Calculated properties

Formula & Case & Method & Remark & Result \\
\hline
adlayer of Me-amd on Al/Cu-terminated θ-CuAl2(101) & 1.41 nm² cell, Me-amd: N,N'-dimethylacetamidinate & RPBE//rev-vdW-DF2 & not checked against measurements; the surface itself rearranges & average formation energy per adsorbate at a coverage of 2.1 nm⁻², relative to gas-phase CH$_4$, NH$_3$ and H$_2$ 4.95 eV; average formation energy per adsorbate at a coverage of 2.8 nm⁻², relative to gas-phase CH$_4$, NH$_3$ and H$_2$ 5.09 eV \\
an adlayer of EtCp on Al-terminated NiAl(100) & 1.49 nm² cell & optB88-vdW//rev-vdW-DF2 & not checked against measurements & ΔE$_f$ per adsorbate at 4.7 nm^-2 vs. CH$_4$(g) and H$_2$(g), mean 5.96 eV \\
adlayer of C$_2$H$_5$ on Al/Cu-terminated η2-CuAl(001) (axes b < c < a) & A = 1.23 nm² & RPBE//rev-vdW-DF2 & not checked against measurements; the surface itself rearranges; at best metastable in rev-vdW-DF2; a forced packing, past saturation; may be far too high, as forms that rebuild the surface were set aside & ΔE$_f$ per adsorbate at 9.7 nm^-2 vs. CH$_4$(g) and H$_2$(g), mean 2.84 eV \\
an adlayer of CH3C on Rh(100) & 1.16 nm² cell & optB88-vdW//rev-vdW-DF2 & - & ΔE$_f$ per adsorbate at 0.9 nm^-2 vs. CH$_4$(g) and H$_2$(g), mean 0.83 eV; ΔE$_f$ per adsorbate at 3.4 nm^-2 vs. CH$_4$(g) and H$_2$(g), mean 0.84 eV; ΔE$_f$ per adsorbate at 5.2 nm^-2 vs. CH$_4$(g) and H$_2$(g), mean 0.87 eV; ΔE$_f$ per adsorbate at 6.9 nm^-2 vs. CH$_4$(g) and H$_2$(g), mean 0.91 eV; ΔE$_f$ per adsorbate at 7.7 nm^-2 vs. CH$_4$(g) and H$_2$(g), mean 1.08 eV; ΔE$_f$ per adsorbate at 8.6 nm^-2 vs. CH$_4$(g) and H$_2$(g), mean 1.23 eV \\
adlayer of MeCp on Al-terminated D023-ZrAl3(110) & A = 2.45 nm² & RPBE//rev-vdW-DF2 & not checked against measurements & ΔE$_f$ per adsorbate at 0.4 nm^-2 vs. CH$_4$(g) and H$_2$(g), mean 6.82 eV; ΔE$_f$ per adsorbate at 0.8 nm^-2 vs. CH$_4$(g) and H$_2$(g), mean 6.93 eV; ΔE$_f$ per adsorbate at 1.2 nm^-2 vs. CH$_4$(g) and H$_2$(g), mean 6.90 eV; ΔE$_f$ per adsorbate at 1.6 nm^-2 vs. CH$_4$(g) and H$_2$(g), mean 6.95 eV; ΔE$_f$ per adsorbate at 2.0 nm^-2 vs. CH$_4$(g) and H$_2$(g), mean 6.98 eV; ΔE$_f$ per adsorbate at 2.4 nm^-2 vs. CH$_4$(g) and H$_2$(g), mean 7.13 eV \\